Simulation summary

Formula & Symmetry & Case & Functional & Surface energy per unit area [J m-2] \\
\hline
Mg-Pd-Au compound Mg10Pd9Au2 & P-3 & (0001)-oriented surface & r2SCAN & 1.3 \\